{"formula": "Cd2Zn2Se2TeS", "sg": "P3m1", "xc": "Stillinger-Weber (force field)", "remark": "without LO-TO splitting", "top optical phonon [cm⁻¹]": 416}
{"formula": "C3 Hf1 Si2", "sg": "P63mc, hexagonal", "xc": "SevenNet-0 (machine-learned potential)", "volume [Å³ per atom]": 12.1}
{"formula": "Cd1 Te2 Zn1", "sg": "P-4m2, tetragonal", "xc": "PET-MAD-S 1.6 (machine-learned potential)", "volume [Å³ per atom]": 31.7}
{"formula": "beta-Si3N4", "sg": "P63/m", "case": "+1.5% uniaxial strain along [11-20]", "xc": "GFN1-xTB (tight binding)", "energy relative to the unstrained cell [meV/atom]": 1.853, "uniaxial stress, positive in tension [GPa]": 3.522}
{"formula": "WSnSi", "sg": "Cm", "xc": "DFT (r2SCAN)", "density [g/cm³]": 11.07, "mean distance to the nearest neighbour [Å]": 2.663, "lattice constant a [Å]": 9.164, "lattice constant b [Å]": 3.393, "lattice constant c [Å]": 13.39, "β of the conventional cell [°]": 107.7}
{"formula": "Fe1 Pt1", "sg": "R-3m, rhombohedral", "case": "-2% biaxial strain in the (0001) plane", "xc": "DFT-PBEsol", "remark": "not the ground state", "density of states within about 0.4 eV of the Fermi level [states/eV per atom]": 1.193, "largest spin moment on one atom [μB]": 2.348, "mean in-plane stress, positive in tension [GPa]": -11.05, "observed": "unstrained Fe1 Pt1 (CuAuI type, P4/mmm): ordered moment = 2.8 μB (for Fe, 300 K, ordered, moment parallel to c, neutron diffraction)"}
{"formula": "InGaMgO4", "sg": "R3m", "case": "+1.5% biaxial strain in the (0001) plane", "xc": "DFT-PBEsol", "energy relative to the unstrained cell [meV/atom]": 4.027, "mean in-plane stress, positive in tension [GPa]": 3.813}
{"formula": "Ga4 La1 Pt4 Y1", "sg": "P4mm, tetragonal", "case": "-1% biaxial strain in the (001) plane", "xc": "PET-OMat-S (machine-learned potential)", "volume [Å³ per atom]": 19.2}